Simulation summary

crystal & symmetry & system & method & result \\
\hline
Tl2S2Te & Cmc21 & (110) surface, 17.8 Å film & DFT-HSE06 & calculated band gap 1.41 eV \\
Ba$_3$Pd$_7$In$_2$ & C2/m & lead on the indium site, 1 out of 6 & DFT-PBEsol & density of states within about 0.4 eV of the Fermi level 0.433 states/eV per atom \\
tetragonal scheelite BiVO$_4$ & I4$_1$/a & - & rSCAN & calculated widest gap near the Fermi level 2.388 eV; calculated gap between filled and empty levels 2.388 eV \\
ScZrIrAg & F-43m & neutral Ag-on-Zr antisite, 32-atom cell & r2SCAN+SOC & density of states within about 0.4 eV of the Fermi level 0.630 states/eV per atom \\